Computed values

| Crystal | Symmetry | Case | Theory | Remark | Electron band mass [m_e] |
|---|---|---|---|---|---|
| RhC₆N₆H₃ | P3̄1m, trigonal | fixed CoC₆N₆H₃ cell | r2SCAN | - | 1.52 |
| Mg2AlTaO6 | R3 | - | PBEsol | doubtful | 2.39 |
| Sr₃AsClBr₂ | P4/mmm, tetragonal | (001) biaxial strain, ε = +0.5% | TASK | - | 0.44 |
| Sr₃Al₃Ge₂TaO₁₄ | P321, trigonal | - | r2SCAN | - | 0.48 |
| Xe | Fm-3m | - | LDA | - | 0.45 |
| Na₃Ba₃P₂Bi | P6̄2m, hexagonal | at 3 GPa | PBEsol | - | 0.24 |
| lithium orthoniobate | I4̄2m, tetragonal | - | WC | - | 2.43 |
| C15H30InN3O3S3 | P-1 | at 1.5 GPa | r²SCAN+D4 | doubtful | 5.18 |